Computed values

Ga6NP5 (C222), +2.4% biaxial strain in the (001) plane, other dimensions held by HSE06@PBE → calculated minimum vertical band gap 1.260 eV
HfWN2 (P-6m2), +1.5% uniaxial strain along [1-100] by r²SCAN → volume 11.1 Å³ per atom